First-principles data

Task: estimate the r2SCAN meta-GGA result for V2Zn2BaO8 in R-3, #148.
Answer: stiffness matrix element C11 178 GPa, stiffness matrix element C12 82.4 GPa, stiffness matrix element C13 48.2 GPa, stiffness matrix element C33 70.9 GPa, stiffness matrix element C44 42.8 GPa and stiffness matrix element C14 -8.8 GPa

Q: What does r2SCAN meta-GGA give for AlCo3 in Cmcm, #63 (remark: metallic, and in good metals electrons carry most of the heat)?
A: The B/G is 1.70, the longitudinal elastic wave velocity (vl) is 6.54 km/s, the transverse acoustic velocity is 3.76 km/s, the average sound velocity is 4.17 km/s, the θ_Debye is 552 K and the κL,min is 1.5 W m⁻¹ K⁻¹.

Q: What does r2SCAN meta-GGA give for RhMnMoSi in F-43m, #216?
A: The bulk modulus K is 214 GPa.

Task: estimate the r2SCAN+U shifted to the HSE06 gap result for Cu2Mn(AsO4)2 in P-1.
Answer: photon energy at which the direct absorption coefficient reaches 1 μm⁻¹ 2.76 eV, calculated onset energy in excess of the band gap Eg 0.00 eV, photon energy at which the direct absorption coefficient reaches 10 μm⁻¹ 2.80 eV, coefficient of direct absorption for 589 nm light 0.00 per μm and ideal solar cell efficiency for a 0.5 μm thick absorber with direct absorption only 7.5 %

Q: What does r2SCAN meta-GGA give for TbLaLi2O2Se2 in P4mm, #99?
A: The me* in the ab plane is 1.5 m0 and the electron effective mass along c is 0.83 m0.

Q: What does r2SCAN meta-GGA give for Al8Ir4Sc3 in Fm-3m, #225?
A: The N(EF) with SOC is 0.43 per eV per atom and the cohesion energy calculated with SO coupling is 5.40 eV atom⁻¹.

Q: What does r2SCAN+rVV10 give for RaCeAgSe3 in Cmcm?
A: The formation enthalpy is -1.79 eV atom⁻¹.

Q: What does r2SCAN meta-GGA give for AgBi2Se3F in P21/m?
A: The average QTAIM atomic volume of Ag is 19.6 Å3, the average QTAIM atomic volume of Bi is 22.9 Å3, the average QTAIM atomic volume of Se is 31.0 Å3 and the average QTAIM atomic volume of F is 14.7 Å3.